DFT (r2SCAN) run on CsY(NH2)4 (C2/c) finished: m_e* at 15° from the ab-plane normal = 0.51 m₀, electron effective mass perpendicular to that direction = 0.48 m₀
DFT (r2SCAN) run on Y2MgSnO6 (R3) finished: convex hull distance ΔE_hull = 67 meV per atom, atomisation energy per atom = 6.09 eV per atom, crystal density = 5.53 g/cm^3, formation energy per atom including spin-orbit coupling = -3.061 eV per atom
DFT (r2SCAN) run on Sr2Mg4AgAu3 (P-4m2) finished: imaginary part of the interband dielectric function at 3 eV = 2.6, imaginary part of the interband dielectric function at 5 eV = 4.0
DFT (r2SCAN) run on Ru3V2Zr (P4/mmm, tetragonal) finished: ω_p = 3.91 eV, RMS Fermi velocity = 3.38 ×10⁵ m/s, interconnect figure of merit ρλ = 12.5 ×10⁻¹⁶ Ω m², ω_p,min = 3.15 eV, maximum Drude plasma frequency = 4.24 eV, ρλ along the most favorable axis = 11.2 ×10⁻¹⁶ Ω m²
r2SCAN+rVV10 run on Bi2Ga2Rb (I4/mmm, tetragonal) finished: Ga–Bi nearest-neighbor distance = 2.87 Å, Rb–Bi nearest-neighbor distance = 3.92 Å
DFT (r2SCAN) run on MgCa2Sr3 (Cmmm, orthorhombic) finished: energy width ΔE of the hyperbolic window = 0.00 eV, average interband ε₂ between 800 and 2500 nm = 26
DFT (r2SCAN) run on Ta3InO9 (Pnma, orthorhombic) finished: oxygen 2p occupation number per atom = 4.9, band center ε_2p − E_VBM of occupied O states = -3.08 eV
r2SCAN+rVV10 run on NaCmSe2 (R-3m, rhombohedral) finished: n-type DOS effective mass = 1.1 m₀, effective density of states for electrons at T = 300 K = 3e+19 per cm³, CB1–CB2 separation within the CBM spin channel = 0.03 eV, effective mass of holes = 1.1 m₀, valence band DOS mass = 2.1 m₀, effective density of states at the valence band edge at 300 K = 7.7e+19 per cm³
DFT (r2SCAN) run on AlCu3 (Pm-3n, cubic) finished: bare conduction-electron plasma energy E_p = 5.83 eV, lowest plasmon energy ħω_pl = 17.89 eV, solar absorptivity of the opaque material = 36 %, visible light transmittance of a 10 nm film = 11 %, average interband ε₂ between 800 and 2500 nm = 26
DFT (r2SCAN) run on Cm4TiO4Se4 (C2/m, monoclinic) finished: m_e*[010] = 0.26 m₀, electron effective mass at 13° from the a axis = 4.9 m₀, m_e* at 13° from the ab-plane normal = 45 m₀
r2SCAN+rVV10 run on C8H9CoNO6 (P-1, triclinic) finished: elastic stiffness C45 = -0.5 GPa, elastic stiffness C46 = 2.4 GPa, elastic stiffness C56 = -4.3 GPa
r2SCAN+U run on Co2NiF6 (P42/mnm, tetragonal) finished: effective hole mass parallel to the ab plane = 15 m₀, m*_h,∥c = 33 m₀
r2SCAN + spin-orbit coupling run on Sn2UK2S6 (C2/m, monoclinic) finished: SOC-corrected r2SCAN band gap = 0.42 eV
r2SCAN shifted to the HSE06 gap + spin-orbit coupling run on BiAgSe2 (Fdd2, orthorhombic) finished: index of refraction along a at a wavelength of 589 nm = 4.33, b-axis refractive index at 589 nm = 4.57, refractive index at 589 nm for light polarized along c = 4.46
r2SCAN+U run on Sn2MnSr2O8 (C2/m, monoclinic) finished: total magnetic moment per atom = 0.00 μ_B/atom
DFT (r2SCAN) run on Rh5MgSc6 (Immm, orthorhombic) finished: energy width ΔE of the hyperbolic window = 0.00 eV, average interband ε₂ between 800 and 2500 nm = 52
DFT (r2SCAN) run on Sr3P2O8 (P21/c, monoclinic) finished: P–O nearest-neighbor distance = 1.53 Å, Sr–O nearest-neighbor distance = 2.42 Å
r2SCAN+rVV10 run on C18H26K2N2O4S4 (P-1, triclinic) finished: average volume of potassium atoms by Bader partitioning = 20.4 Å^3, average volume of carbon atoms by Bader partitioning = 10.1 Å^3, average volume of oxygen atoms by Bader partitioning = 20.5 Å^3, average volume of nitrogen atoms by Bader partitioning = 10.2 Å^3, average volume of hydrogen atoms by Bader partitioning = 4.8 Å^3, average volume of sulfur atoms by Bader partitioning = 30.3 Å^3
DFT (r2SCAN) run on AgPd3Ca6 (P21/m, monoclinic) finished: cell volume per atom = 27.9 A^3/atom
r2SCAN+rVV10 run on Bi12Rh4Sr (Im-3, cubic) finished: ω_p = 2.33 eV, RMS Fermi velocity = 3.48 ×10⁵ m/s, interconnect figure of merit ρλ = 34.7 ×10⁻¹⁶ Ω m²
r2SCAN+rVV10 run on K3HBrCl (P21/m, monoclinic) finished: n-type DOS effective mass = 1.6 m₀, effective density of states for electrons at T = 300 K = 4.9e+19 per cm³, energy distance from the lowest conduction band to the next = 0.70 eV, effective mass of holes = 8.1 m₀, valence band DOS mass = 12 m₀, effective density of states at the valence band edge at 300 K = 1e+21 per cm³
r2SCAN+rVV10 run on YbKGeSe4 (P21, monoclinic) finished: N(E_F) = 0.41 per eV per atom
r2SCAN+U run on MgFe3Cr2VP6O24 (P1, triclinic) finished: V magnetic moment = -1.49 Bohr magnetons
DFT (r2SCAN) run on Pt5MnGe (P4/mmm, tetragonal) finished: bare conduction-electron plasma energy E_p = 5.33 eV, minimum Drude plasma frequency over polarization directions = 4.96 eV, lowest plasmon energy ħω_pl = 23.08 eV, −ε_1/ε_2 at 633 nm = 0.04, solar absorptivity of the opaque material = 38 %, visible light transmittance of a 10 nm film = 16 %